Simulation summary

We ran transition-state theory on optB88-vdW//r2SCAN+rVV10 on (cyclopentadienyl)tris(dimethylamido)hafnium adsorbed on a full inhibitor layer of butylamine (bound by BuNH2 → C4H10N* + ½ H2; 6.1 per nm²), less one molecule per cell, on bare Cu(111) (1.48 nm² cell) (remark: not checked against measurements; with estimated vibrations) and found that its log10 of the rate constant of molecular desorption in s⁻¹ (150 °C) is 11.2 and its log10 of the rate constant of molecular desorption in s⁻¹ (250 °C) is 12.7.
When the silicon interstitial in diamond-cubic germanium (defect charge of +2) is calculated with HSE06 (remark: from a small supercell, whose images affect the defect strongly), the distance from Si to Ge (the 4 nearest Ge) is 2.57 Å, the stretching force constant between Si and Ge (the 4 nearest Ge) is 3.4 eV/Å², the distance from Si to Ge (the 5th to 10th nearest Ge) is 2.90 Å and the stretching force constant between Si and Ge (the 5th to 10th nearest Ge) is 1.6 eV/Å².
We ran r2SCAN on one H sitting in an O vacancy of amorphous In-Zn oxide having In:Zn = 1:5 (E<sub>F</sub> − E<sub>CBM</sub> = 0, vs. ½O<sub>2</sub> and ½H<sub>2</sub>) (remark: a learned potential made the glass; not checked against measurements) and found that its standard deviation over sites of the formation energy (charge +1) is 0.32 eV.
We ran HSE06 on substitutional P on the Se site in freestanding 1T-SnSe<sub>2</sub> monolayer (remark: the same atoms are lower as another defect; such values missed their lab check) and found that its transition level above valence band (+1/-1) is 0.95 eV, its transition level below conduction band (+1/-1) is 0.57 eV and its transition level relative to the vacuum level (+1/-1) is -5.62 eV.
When the reaction Cl* + H* → HCl(g) (recombinative desorption) with one atom from each of two neighbouring top atoms that aren't dimerised (SiH-Cl and SiH-H) on H/Si(001)-(2×1), H-covered everywhere but the reaction site (periodic surface cell, 2.36 nm²) is calculated with transition-state theory on r2SCAN+rVV10 (remark: this method missed its lab check on barriers; a lower path may exist), the log10 of the rate constant of crossing the barrier in s⁻¹ (400 °C) is -2.4, the log10 of the rate constant of crossing the barrier in s⁻¹ (600 °C) is 1.1, the log10 of the rate constant of crossing the barrier in s⁻¹ (800 °C) is 3.4 and the log10 of the rate constant of crossing the barrier in s⁻¹ (1000 °C) is 4.9.
When carbon replacing aluminum in wurtzite aluminium nitride (No. 186) (charge state 0, 1 unpaired spin, C displaced from the lattice site, defect density 1e20 cm⁻³, directional average) is calculated with PBEsol (partly with r2SCAN force constants) + T-matrix and Boltzmann transport (remark: the same calculation in r2SCAN missed its lab check; leaves out scattering by the defect's spin or reorientation), the lattice thermal conductivity at 300 K (free paths limited by boundaries to 20 nm) is 27.5 W/(m K), the lattice thermal conductivity at 300 K (free paths limited by boundaries to 100 nm) is 58.4 W/(m K) and the lattice thermal conductivity at 300 K (free paths limited by boundaries to 1000 nm) is 109 W/(m K).
We ran LDA on a (110) SrTiO<sub>3</sub>/CaHfO<sub>3</sub> perovskite SL (1 and 1 cation planes in turn, stress-free, space group Ccc2, pseudocubic axes a ≤ b, single domain at 0 K and fixed strain) (remark: the same calculation in r2SCAN+rVV10 missed its lab check; the cell is polar, so this may be a frozen ferroelectric's response; omits the quantum motion that keeps real SrTiO3 non-polar) and found that its mean static permittivity is 35.0, its static permittivity normal to the layers is 44.4, its static permittivity along a is 41.4, its static permittivity along b is 41.4 and its static permittivity along c is 22.2.
When a defect pair of a missing nitrogen atom and phosphorus replacing silicon in beta-trisilicon tetranitride (No. 176) (charge -3, spin 1/2, on the N site with 3 Si at a mean 1.74 Å, about Cs symmetry, nucleus: Si with 4 N at 1.62 to 1.77 Å, 3.41 Å from the atom with the most spin) is calculated with PBEsol on HSE06 geometries (remark: its atoms moved far from the named sites; the isotropic part lacks core polarization), the isotropic ²⁹Si hyperfine coupling a is 7.11 MHz and the axial ²⁹Si hyperfine coupling b (A∥ = a + 2b) is -0.38 MHz.
We ran transition-state theory on optB88-vdW//r2SCAN+rVV10 on the reaction Hf(MeCp)2Me(OMe) → C14H19HfO* + H* (by C-H scission; Hf(MeCp)2Me(OMe) = methoxo(methyl)bis(methylcyclopentadienyl)hafnium) at a full inhibitor layer of pyridine (bound by pyridine → C5H4N* + ½ H2; 4.7 per nm²) on clean tungsten (110) surface (supercell area 1.48 nm², p<sub>gas</sub> = 10 Pa) (remark: not checked against measurements; a product has no bond to the surface, and might desorb; the inhibitors move aside, over an unknown barrier; with estimated vibrations) and found that its log10 of the net rate per site in s⁻¹, ignoring competing reactions (150 °C) is -23.8, its log10 of the net rate per site in s⁻¹, ignoring competing reactions (250 °C) is -20.1 and its log10 of the net rate per site in s⁻¹, ignoring competing reactions (350 °C) is -17.5.
We ran ωB97M-V//ωB97X-D3(BJ) on the gas-phase dissociation InCl(OtBu) → In(OtBu) + Cl (remark: not checked against measurements) and found that its bond dissociation energy at 0 K is 2.07 eV.
We ran HSE06 ΔSCF on r2SCAN geometries on a Ga atom (neighbours O at 1.84, 2.00, 2.03 and 2.10 Å; H at 1.61 Å; nearest metal In at 3.08 Å; 1.61 Å from the defect) at an O vacancy holding one H (charge +1; as H on metal; the missing O was bonded to 1 In and 2 Ga; nearest metals Ga at 1.8 Å, In at 2.2 Å, Ga at 2.9 Å, Ga at 3.4 Å and Ga at 3.6 Å) in amorphous 2:3:1 indium-gallium-zinc oxide (remark: not checked against measurements; a learned potential made the glass; includes a lasting rearrangement of the glass; without the cell's charged background, about 0.2 eV higher per unit of positive charge) and found that its core-level Ga 2p binding-energy shift (relative to its element's mean in the defect-free film) is 0.26 eV.
We ran ωB97X-D3(BJ) on gaseous Si(OH)2(OEt)2⁺ (doublet, cation of: diethoxydihydroxysilane) and found that its Hirshfeld charge on the Si atom is 0.64 e, its Hirshfeld charge on each hydroxo ligand is -0.07 e, its least positive Hirshfeld charge on one ethoxo ligand is 0.01 e, its most positive Hirshfeld charge on one ethoxo ligand is 0.48 e, its Hirshfeld spin population on the Si atom is 0.02 and its Hirshfeld spin population on each hydroxo ligand is 0.00.
When one H sitting in an O vacancy of amorphous Ga-Zn oxide having Ga:Zn = 1:2 (site mean) is calculated with HISS (remark: a learned potential made the glass; not checked against measurements; some of its traps are shallow in r2SCAN, and may ionise in a larger cell), the transition level below conduction band (+1/-1) is -0.10 eV and the transition level below conduction band (+1/-1, after any downhill hop at each charge) is -0.15 eV.
When interstitial F in amorphous Ga-Zn oxide (Ga:Zn = 1:1) (at a site where it rests at charge -1 as a fluoride ion, with F bonded to Zn at 1.97 Å, Ga at 2.05 Å, Zn at 2.43 Å, Fermi level at the conduction band minimum, against ½F2) is calculated with HISS (remark: a learned potential made the glass; not checked against measurements; one site in one model), the formation energy (charge -1) is -4.22 eV.
We ran harmonic transition-state theory on r2SCAN+rVV10//rev-vdW-DF2 on the H-transfer step from adsorbed CH<sub>2</sub>CNH to the Rh(111) surface, CH<sub>2</sub>CNH* → CHCNH* + H* (remark: the same calculation in rev-vdW-DF2 missed its lab check on barriers; the slab's lower magnetic state isn't used) and found that its log10 of the forward rate constant in s⁻¹ (200 °C) is 7.0, its log10 of the forward rate constant in s⁻¹ (300 °C) is 8.1, its log10 of the forward rate constant in s⁻¹ (400 °C) is 8.9, its log10 of the backward rate constant in s⁻¹ (300 °C, per site at unit coverages) is 7.6 and its log10 of the reaction probability per collision from the gas (300 °C) is 0.0.
We ran r2SCAN+rVV10 on a monolayer of NbOCl<sub>2</sub> isostructural with NbOI<sub>2</sub> (-4% equibiaxial strain, relaxation seeded with a polar structure) (remark: not checked against measurements; it has no polar well) and found that its calculated band gap is 1.1 eV.
We ran DD-PBE0 on O interstitial in an amorphous Ga-Zn mixed oxide (Ga:Zn = 1:5 by moles of metal) (at a site where it rests at charge 0 as a peroxide ion, with O bonded to Zn at 2.03 Å, Zn at 2.04 Å, Zn at 2.06 Å, and O bonded to Zn at 1.93 Å, Zn at 2.10 Å, Fermi level at the conduction band minimum, against ½O2) (remark: a learned potential made the glass; not checked against measurements, and a related check on crystals missed; one site in one model) and found that its formation energy (charge 0) is 0.61 eV and its formation energy (charge -2) is -2.15 eV.
We ran r2SCAN+rVV10 on a full inhibitor layer of trichloro(propyl)silane (bound by Si(nPr)Cl3 → SiC3H7* + 3 Cl*) on clean molybdenum (110) surface (supercell area 1.54 nm², surface density 2.0 molecules per nm²) (remark: the first product reacted further) and found that its mean length of the Si-Mo bonds to the surface is 2.60 Å, its mean Bader charge of a molecule's largest adsorbed fragment is -0.15 e and its change in the cell's dipole moment from the uninhibited surface (positive if its positive end points outward) is 0.63 e Å.
When interstitial Si in C (Fd-3m) (neutral, 2 unpaired electrons) is calculated with PBEsol (remark: from a small supercell, whose images affect the defect strongly), the on-site force constant of Si (softest direction) is 40.0 eV/Å², the on-site force constant of Si (intermediate direction) is 47.0 eV/Å² and the on-site force constant of Si (stiffest direction) is 54.9 eV/Å².
We ran scalar-relativistic r2SCAN on an isolated pair of neutral Li and Cu atoms (lowest electronic state found, head-on collision, by centre-of-mass energy) (remark: not checked against measurements) and found that its distance of closest approach (at 1 eV) is 1.433 Å, its distance of closest approach (at 3 eV) is 1.295 Å, its distance of closest approach (at 10 eV) is 1.064 Å, its distance of closest approach (at 30 eV) is 0.843 Å, its distance of closest approach (at 100 eV) is 0.617 Å and its distance of closest approach (at 300 eV) is 0.4232 Å.
We ran PBEsol on randomly placed C atoms on Si sites in WSi2 (I4/mmm) (5.8 per 100 lattice sites, or 9% of the Si sites) (remark: many defects may have changed form on relaxing; some light atoms bonded to each other) and found that its root-mean-square displacement of the atoms from their lattice sites is 0.19 Å and its largest principal strain against the perfect crystal at equal volume (in any cell, uncertain by up to 2 points) is 1.6 %.
When P42/nmc tetragonal Hf<sub>0.5</sub>Zr<sub>0.5</sub>O<sub>2</sub>, Gd on 6.25% of cation sites, compensating O vacancies on 1.56% of O sites (epitaxially strained to the (001) plane of the polar phase at 0% biaxial strain, in its own lowest-energy orientation, single Hf<sub>15</sub>Zr<sub>15</sub>Gd<sub>2</sub>O<sub>63</sub> SQS) is calculated with r2SCAN+rVV10 (remark: the tetragonal cell is distorted, and is tetragonal only on average), the effective coordination number of Gd is 7.7, the mean bond length of Gd is 2.350 Å, the effective coordination number of Hf is 6.4, the mean bond length of Hf is 2.127 Å, the effective coordination number of Zr is 6.4 and the mean bond length of Zr is 2.144 Å.
We ran RPBE//rev-vdW-DF2 on *AlH(CH<sub>3</sub>)<sub>2</sub>Br + *ScBr<sub>2</sub> → *Al(CH<sub>3</sub>)<sub>2</sub>Br + *ScHBr<sub>2</sub> on the mixed Al/Sc-terminated Al<sub>3</sub>Sc(111) surface (remark: this method puts whole depositions too far uphill) and found that its reaction energy (each species adsorbed separately) is -0.11 eV.
We ran rev-vdW-DF2 on SiClCH2CHCH2/CoSi(100) with mixed Co/Si termination (remark: this method missed its lab check) and found that its formation energy (against CH4(g), SiH4(g), HCl(g) and H2(g)) is 0.03 eV.
When cyclo[CCHCHCHCH] adsorbed on Si-terminated CoSi2(111) precovered with 2.0 Co(Cp) per nm² (cell cross-section 1.49 nm^2) is calculated with RPBE//rev-vdW-DF2 (remark: the same calculation in rev-vdW-DF2 missed its lab check on clean surfaces; the clean surface's cell may differ in width), the change in adsorption energy from the clean surface (positive if weaker) is 0.47 eV.
We ran rev-vdW-DF2//r2SCAN+rVV10 on the reaction Cd* + 2 F* + SiCl4(g) → Cd vacancy + CdFCl(g) + SiFCl3(g) at a top Cd atom (originally bonded to 7 F) on (111)-oriented CdF<sub>2</sub> surface (1.50 nm^2 surface supercell) (remark: r2SCAN+rVV10 missed its lab check on which materials etch) and found that its overall reaction energy per atom removed is 2.51 eV.
When gaseous MoMe(CO)2⁺ (cation of: dicarbonyl(methyl)molybdenum) is calculated with ωB97M-V//ωB97X-D3(BJ), the ground-state spin multiplicity is 3.
We ran PBE0-D3(BJ)//ωB97X-D3(BJ) on the MoF<sub>5</sub> + CH<sub>3</sub>F abstraction channel of the gas-phase MoF<sub>6</sub> + CH<sub>3</sub> reaction (remark: the same calculation in ωB97M-V missed its lab check on activation energies) and found that its activation enthalpy at 298 K (from separated reactants, doublet path) is 3.6 kJ/mol.
When Sn on In's site beside a vacancy of Se in free-standing monolayer InSe is calculated with r2SCAN+rVV10 (remark: not checked against measurements), the binding energy (positive if they attract) (between neutral defects) is 0.79 eV.
We ran optB88-vdW//rev-vdW-DF2 on SiHI<sub>2</sub>_ad → SiHI_ad + I_ad on δ-Ni<sub>2</sub>Si (100) (Ni-terminated, axes b < a < c) (remark: the same calculation in rev-vdW-DF2 missed its lab check; no saddle was found on the path; further bonds break past the saddle) and found that its energy of the proposed path's top above the adsorbed reactant is 0.00 eV.
We ran DD-PBE0 on HSE06 geometries on yttrium replacing aluminum in alpha-aluminium oxide (charge +1, spin 1/2, about C1 symmetry, nucleus: O with 4 Al at 1.84 to 1.98 Å, 2.71 Å from the atom with the most spin) and found that its isotropic ¹⁷O hyperfine coupling a is -3.82 MHz, its axial ¹⁷O hyperfine coupling b (A∥ = a + 2b) is -4.88 MHz, its quadrupole coupling eQVzz/h of ¹⁷O is 2.28 MHz and its net spin on the atom (in its Voronoi cell) is 0.025 electrons.
When an In atom (bonded to 6 O; 2.57 Å from the defect) at interstitial H (charge +1; as a hydroxyl; nearest metals In at 2.5 Å, In at 2.6 Å, In at 2.9 Å, In at 3.1 Å and In at 3.3 Å) in amorphous In<sub>2</sub>O<sub>3</sub> is calculated with HSE06 on r2SCAN geometries (remark: such values missed their lab check, which had only other elements; a learned potential made the glass; the structure isn't a minimum in HSE06), the quadrupole coupling C_Q of ¹¹⁵In is -220 MHz.